First-principles data

Task: estimate the rev-vdW-DF2//r²SCAN+rVV10 result for the reaction Ge-O-H* + GaMe3 → Ge-O-GaMe2* + CH4 (next cycle's ligand exchange; following O-H* + GeCl4 → O-GeCl3* + HCl and then O-GeCl3* + H2O → O-GeCl2(OH)* + HCl and then O-GeCl2(OH)* + H2O → O-GeCl(OH)2* + HCl and then O-GeCl(OH)2* + H2O → O-Ge(OH)3* + HCl; the grafted Ge is bonded to one O of the surface) on α-cristobalite SiO2(101) with 4.9 single silanols per nm² (1.63 nm² cell) (remark: not checked against measurements).
Answer: reactant Ead (negative for exothermic adsorption) -0.68 eV, ΔE_rxn (separated reactants → separated products) -1.27 eV, energy of the separated products relative to the separated reactants for the best site identified -1.63 eV, E(adsorbed products before desorption) − E(separated reactants) -1.47 eV and gaseous product desorption energy 0.20 eV